Calculated properties

sodium ruthenium oxide Na₄RuO₄ [I4/m, #87], double counting: following, bands: pbesol, kelvin: 600
functional: PBEsol+DMFT at 600 K with no U on the anions
spectral weight on magnetic ions normalised to the total at the poorer edge of the DMFT energy gap, assigned 0 if there is no gap or a broad band sets it: 0.00 %

yttrium gold oxide YAu₃O₆ [P2₁/c, #14]
functional: r²SCAN
cell volume per atom: 13.1 Å³ per atom

AlWO5 [P-1]
functional: HSE06+D3
calculated direct band gap: 4.19 eV
mass density: 6.29 g/cc

magnesium niobium nitride Mg₂NbN₃ [Ama2, #40]
functional: r²SCAN
electronic dielectric permittivity ε_el (r2SCAN meta-GGA): 4.30